crystal, symmetry, case, functional, result
CaCoMnGe2, I-4m2, -, PBEsol+SOC, magnetic moment 0.46 μB per atom
C2HfN2Ti3, #139, -, rev-vdW-DF2, V/N 10.4 Å^3/atom
AgAuO4Sr2, #12, -, r2SCAN, mean bond length at the Sr site for 6-fold coordination 2.565 Å
ordered Hf0.5Ti0.5Se2, #10, at p = 1 GPa, vdW-DF2, V/N 25.6 Å^3/atom